Calculated properties

TiTaN$_{2}$ (No. 141), interstitial O, p(H$_{2}$O) = p(H$_{2}$) = 1 bar, assuming no compound formation by r²SCAN (remark: not checked against measurements; the real crystal is probably full of vacancies, unlike this ideal one) => common logarithm of the equilibrium O-to-host atom ratio in solid solution at 100 °C -43.8, common logarithm of the equilibrium O-to-host atom ratio in solid solution at 400 °C -25.4, common logarithm of the equilibrium O-to-host atom ratio in solid solution at 800 °C -16.7
rhenium (No. 194), O–vacancy complex, equilibrium vacancies, 1 bar H$_{2}$O + 1 bar H$_{2}$, compound formation excluded by r²SCAN (remark: not checked against measurements) => common logarithm of the equilibrium O-to-host atom ratio in solid solution at 100 °C -48.1, common logarithm of the equilibrium O-to-host atom ratio in solid solution at 400 °C -27.5, common logarithm of the equilibrium O-to-host atom ratio in solid solution at 800 °C -17.8
niobium disilicide (No. 180), interstitial O, in equilibrium with O$_{2}$ at 1 bar, compound phases excluded by PBEsol on rescaled r²SCAN geometries (remark: not checked against measurements) => common logarithm of the equilibrium O-to-host atom ratio in solid solution at 400 °C -2.3, common logarithm of the equilibrium O-to-host atom ratio in solid solution at 800 °C -3.2